Computed values

| Crystal | Space group | Functional | B0 [GPa] |
|---|---|---|---|
| OSSc2 | P-3m1, #164 | DFT (r2SCAN) | 110 |
| Ba2F7Sb | P2_1/c, #14 | r2SCAN+rVV10 | 49 |
| Li2O24PdSc4Si8 | P-1, #2 | DFT (r2SCAN) | 83 |
| N4Sr2Y3 | R-3m, #166 | DFT (PBEsol) | 72 |
| AgAlBe3Cu5 | P4mm, #99 | DFT (r2SCAN) | 145 |
| BiHf2S | P6_3/mmc, #194 | DFT (r2SCAN) | 117 |
| Bi2CaSe6Y7 | Fm-3m, #225 | r2SCAN+rVV10 | 73 |
| AsClO | P2_12_12_1, #19 | r2SCAN+D4 | 11 |
| MgPd2Sn | Fm-3m, #225 | DFT (r2SCAN) | 127 |
| NaLi2Ga9Sn3P12 | P3m1 | r2SCAN+rVV10 | 62 |
| SrCu10O6 | Aea2 | r2SCAN+U | 66 |
| Li2AuTaTe4 | C2/m | DFT (r2SCAN) | 35 |
| BNV2 | Cmcm, #63 | DFT (r2SCAN) | 267 |
| Ca3InLaO4 | I4mm, #107 | DFT (r2SCAN) | 96 |
| IrP2 | Pbca | DFT (r2SCAN) | 207 |
| Cd11Ge2Te11 | Pmm2, #25 | r2SCAN+rVV10 | 43 |
| Au2Be | I4/mmm, #139 | DFT (LDA) | 183 |
| LuO3Sc | R-3, #148 | DFT (r2SCAN) | 176 |
| Mg4VS5 | I4/m | r2SCAN+rVV10 | 85 |
| AlLaLiO6Sb | P312, #149 | DFT (r2SCAN) | 164 |
| SrTe3Zr | Pnma, #62 | r2SCAN+rVV10 | 39 |
| PbGe4Si3 | I-42m | r2SCAN+rVV10 | 74 |
| Br2La2Te | R-3m, #166 | r2SCAN+rVV10 | 25 |
| BiScSe | P4/nmm | r2SCAN+rVV10 | 55 |